Simulation summary

- N–Nb pair (3-fold coordinated N) in 5-nm-thick HfO2 on top of 3.1-nm-thick SiO2: r2SCAN (Freysoldt) memory window 1.98 V, log10 of the retention time in s 2.94, log10 of the erase time in s -5.89